DFT results

Within DFT (PBEsol), tantalum atoms randomly occupying aluminum lattice sites in AlRu (Pm-3m) (defect-to-lattice-site ratio 2.8:100, corresponding to 6% of the aluminum positions) is found to have a density of states at the Fermi level of 0.77 states/(eV atom).